DFT results

[r²SCAN] RuFeO4 (Pnc2, No. 30): E_form = -1.33 eV/atom